Computed values

When interstitial Ag at the perfect screw dislocation in silicon in Fd-3m (Burgers vector 1/2⟨110⟩, line along ⟨110⟩, core structure: glide set, reconstructed with a double period, one defect per 15.4 Å of line) is calculated with HSE06 on r2SCAN geometries (remark: the same calculation in r2SCAN missed its lab check; the clean core has a lower form, which was corrected for), the defect–dislocation binding energy for q = +1, positive for attraction is 1.44 eV.
When C on Si's site at the Si core of the basal 30° Shockley partial in silicon carbide in P63mc (4H polytype, Burgers vector 1/3⟨1-100⟩, line along ⟨11-20⟩, glide plane (0001), core structure: glide set, with its core atoms paired along the line, one defect per 12.3 Å of line) is calculated with r2SCAN (remark: this method missed its lab check in Si), the dislocation binding energy for a Fermi level 0.44 eV above the valence band maximum, positive if attractive is 2.00 eV and the dislocation binding energy for a Fermi level 2.44 eV above the valence band maximum, positive if attractive is 1.64 eV.
When P on N's site at the threading mixed (a+c) dislocation in aluminum nitride in P63mc (Burgers vector 1/3⟨11-23⟩, line along [0001], glide plane (1-100), lowest core structure found, one defect per 10.0 Å of line) is calculated with dielectric-dependent r2SCAN hybrid on r2SCAN geometries (remark: the same calculation in r2SCAN missed its lab check in Si; may not be converged with the cell's size), the defect–dislocation binding energy for q = 0, positive for attraction is 2.94 eV.
When interstitial H at the In core of the perfect 60° dislocation in indium phosphide in F-43m (Burgers vector 1/2⟨110⟩, line along ⟨110⟩, glide plane (111), core structure: glide set, with a 5/7 ring and a single period, one defect per 16.7 Å of line) is calculated with dielectric-dependent r2SCAN hybrid on r2SCAN geometries (remark: the same calculation in r2SCAN missed its lab check in Si; includes the potential of a charged line, which depends on the cell), the defect–dislocation binding energy for q = +1, positive for attraction is 0.54 eV.
When Zn on Ga's site at the threading edge (a-type) dislocation in gallium nitride in P63mc (Burgers vector 1/3⟨11-20⟩, line along [0001], glide plane (1-100), core structure: 5/7 ring, one defect per 10.4 Å of line) is calculated with r2SCAN (remark: this method missed its lab check in Si), the E_bind to the dislocation, positive when bound, E_F at 51% of E_g from the valence band maximum, q_core = +1 and q_bulk = -1 is 1.07 eV, the defect–dislocation binding energy for q = +1, positive for attraction is 3.33 eV, the defect–dislocation binding energy for q = 0, positive for attraction is 1.78 eV and the defect–dislocation binding energy for q = -1, positive for attraction is 0.52 eV.
We ran dielectric-dependent r2SCAN hybrid on r2SCAN geometries on the As vacancy at the As core of the Lomer edge dislocation in GaAs in F-43m (Burgers vector 1/2⟨110⟩, line along ⟨110⟩, glide plane (001), core structure: 5/7 ring, one defect per 16.0 Å of line) (remark: the same calculation in r2SCAN missed its lab check in Si; includes the potential of a charged line, which depends on the cell; the crystal between the cell's cores is strongly sheared) and found that its E_bind to the dislocation, positive when bound, E_F at 47% of E_g from the valence band maximum, q_core = -1 and q_bulk = +1 is 1.70 eV.
We ran HSE06 on r2SCAN geometries on Si on Sb's site at the Sb core of the 30° Shockley partial in gallium antimonide in F-43m (Burgers vector 1/6⟨112⟩, line along ⟨110⟩, glide plane (111), core structure: glide set, with its core atoms paired along the line, one defect per 17.3 Å of line) (remark: the same calculation in r2SCAN missed its lab check in Si; includes the potential of a charged line, which depends on the cell; an electronic state is unsure) and found that its defect–dislocation binding energy for q = -1, positive for attraction is 0.26 eV.
When Si on As's site at the Al core of the 30° Shockley partial in aluminum arsenide in F-43m (Burgers vector 1/6⟨112⟩, line along ⟨110⟩, glide plane (111), core structure: glide set, with its core atoms paired along the line, one defect per 16.1 Å of line) is calculated with r2SCAN (remark: this method missed its lab check in Si), the defect–dislocation binding energy for q = 0, positive for attraction is 0.88 eV.
When Cu on Ga's site at the Ga core of the 30° Shockley partial in gallium phosphide in F-43m (Burgers vector 1/6⟨112⟩, line along ⟨110⟩, glide plane (111), core structure: glide set, with its core atoms paired along the line, one defect per 15.4 Å of line) is calculated with r2SCAN (remark: this method missed its lab check in Si), the dislocation binding energy for a Fermi level 0.42 eV above the valence band maximum, positive if attractive is 1.43 eV and the dislocation binding energy for a Fermi level 1.47 eV above the valence band maximum, positive if attractive is -0.12 eV.